Calculated properties

Calculations on Cl at the (101̄1)[12̄10] symmetric tilt grain boundary in hcp Ru (substituted for Ru, areal solute concentration 1.52 atoms/nm²) with DFT (r2SCAN) yield a smallest distance between an chlorine atom and any ruthenium atom of 2.31 angstrom, a net atomic charge of the Cl solute from Bader analysis of -0.53 e and an additional expansion perpendicular to the boundary plane vs. the clean boundary of 0.01 angstrom.